First-principles data

* NOClF4 (I4cm): r2SCAN+rVV10 magnitude of CQ(Cl) 150 MHz, frequency of the uppermost Cl NQR line 74.9 MHz, principal component of the electric field gradient at the oxygen site -5.04 ×10²¹ V/m², EFG asymmetry (O) 0.00, magnitude of CQ(O) 3.12 MHz, frequency of the uppermost O NQR line 0.937 MHz